r²SCAN+rVV10 predicts that Cs2ThO3 (C2/m) has a mean surface energy of the equilibrium shape of 0.53 J/m², a share of the equilibrium shape on its main form of face of 38 %, a flatness of the equilibrium shape of 1.11, an elongation of the equilibrium shape of 1.01, a sphericity of the equilibrium shape of 0.90 and a formation energy of a 5 nm particle of -2.666 eV per atom.

HSE06 hybrid DFT gives ZnCoSe2 (I-42d) a theoretical least direct gap of 3.03 eV and a theoretical band gap with spin-orbit coupling of 2.98 eV.

r2SCAN meta-GGA gives a neutral vacant Fe site (Va_Fe) in Fe2Pd6B (Fm-3m) a change of the net moment by a vacancy of 4.17 μB.

an independent-particle absorption spectrum (r²SCAN+rVV10, shifted to HSE06's gap) predicts that LiF (gap: HSE06, wavelength: 589, thickness: 500) has a theoretical height of the onset of absorption above the band gap of 0.00 eV, a refractive index at 589 nm of 1.39 and a birefringence at 589 nm of 0.000. When it is measured, the refractive index is 1.39 (at 580 nm).

a learned potential, on a structure that the potential relaxed and DFT didn't gives CsMgH3 (Cmcm) a volume by a learned potential, on a structure that it relaxed and DFT didn't of 16.04 Å³ per atom, a formation energy by a learned potential, on a structure that it relaxed and DFT didn't of -0.254 eV per atom and an energy above rivals by a learned potential, on a structure that it relaxed and DFT didn't of 73 meV per atom.

r²SCAN+rVV10 predicts that the Li2Mg2Hg3Al2S9 (1-10) surface (P1) has a surface energy of 0.61 J/m2.

r2SCAN meta-GGA predicts that KLi3Mg4V4Si16O48 (P-1) has a magnetic moment of 0.00 μB/atom.

r2SCAN meta-GGA predicts that Pt5Cd2AlSi7 (R3m) has a volume of 17.0 Å³/atom.

r2SCAN meta-GGA gives jeppeite (K2Ti6O13) a shear modulus of 60 GPa and a Young's modulus of 155 GPa. Measurements on it find a Young's modulus of 274.4 GPa (single crystal, whisker, along its axis).

r²SCAN+rVV10 predicts that AuNb2S4 (R-3m) has a theoretical band gap of 0.00 eV.

r²SCAN+rVV10 predicts that the (013) surface of CuInHfS4 (Imma) (remark: may be polar) has a surface energy of 0.71 J/m2.

HSE06 hybrid DFT predicts that NaGaO2 (Pnma) has a theoretical least direct gap of 4.26 eV.